DFT results

We ran HSE06 ΔSCF on r²SCAN+rVV10 geometries on a C atom (in C4H10OSi; bonded to 3 H and O) of the adsorbed product of the step O-H* + O-Si(nPr)(OMe)2* → (O)2Si(nPr)(OMe)* + MeOH (earlier: Si(nPr)(OMe)3 binds at O-H and loses OMe as MeOH) on SiO₂ (amorphous, 4.1 surface OH per nm²) (coverage 0.69 per nm²) (remark: not checked against measurements; one small patch, and a learned potential made the glass; the surface is metastable, as it has a lower form; the product may have lower forms) and found that its core-level C 1s binding-energy shift (relative to C bonded to 3 H and O in gaseous Si(nPr)(OMe)3) is 0.20 eV.